crystal, symmetry, case, theory, remark, CBM depth below vacuum [eV]
GaS, -, 2D sheet, r2SCAN+rVV10, -, 3.76
InGaAl2P4, R3m, "(11-20) surface, 7.9 Å film", PBEsol, -, 4.27
2H-AlP, -, "(101̄0) surface, 16.7 Å film", PBE+D3(BJ), -, 3.75
H2NiO2, P-3m1, "sheet, 4 layers", HSE03, -, 1.22
WSSe, -, "V_Se⁰ in a sheet, under -1% of biaxial strain in its plane, 36-atom cell", LDA, doubtful, 4.14
PdSbSe, "P2₁3, #198", "(001) surface, 6.3 Å film", PBEsol, -, 4.74
ilmenite NiTiO₃, "R3̄, #148", "(0001) surface, 9.0 Å film", PBE, not the ground state, 6.46
GeP, C2/m, "sheet, 3 layers", HSE06@PBE, -, 3.95